| Crystal | Case | Functional | Result |
|---|---|---|---|
| gaseous PBr⁻ | doublet, anion of: phosphorus monobromide | ωB97X-D3(BJ) | P-Br distance 2.307 Å |
| gaseous PBr3 | name: phosphorus tribromide | ωB97X-D3(BJ) | P-Br distance (center to ligand) 2.206 Å; smallest Br-P-Br angle 100 degrees; largest Br-P-Br angle 101 degrees |